α-cristobalite SiO$_2$(101) surface with 4.9 single silanol groups per nm², band of the Si-O stretch of O bonded to Ru and Si (one mode per cell) at the reacting site before the step O-Ru(C5H5)* + HCOOH → O-Ru(O2CH)* + CpH (earlier: RuCp2 binds at O-H and loses Cp as CpH), lateral cell size 1.6 nm²
functional: DFT (PBEsol)
remark: not checked against measurements; rough, from few k-points
infrared intensity (per cell, summed over both in-plane directions): 38 km/mol